DFT results

Sr3Ba6Na4Rb2Te12 (P-3m1)
functional: rev-vdW-DF2
magnetic moment per atom: 0.00 μB per atom

ScAsO4 (scandium arsenate) (P2_1/c)
functional: r2SCAN+rVV10
magnetic moment per atom: 0.00 μB per atom

Sn8NiSr7O24 (P4mm)
functional: r2SCANh
magnetic moment per atom: 0.00 μB per atom

AlGaMg (Pnma)
functional: r2SCAN meta-GGA
magnetic moment per atom: 0.00 μB per atom

AgCu3O4 (P2/m)
functional: r2SCAN meta-GGA
magnetic moment per atom: 0.00 μB per atom

BSe (P-62c)
functional: r2SCAN+rVV10
magnetic moment per atom: 0.00 μB per atom

Al2GaIr3Sr (P4/nmm)
functional: r2SCAN+rVV10
magnetic moment per atom: 0.00 μB per atom

V2U2CuRbO12 (P2_1/c)
functional: r2SCAN meta-GGA
magnetic moment per atom: 0.00 μB per atom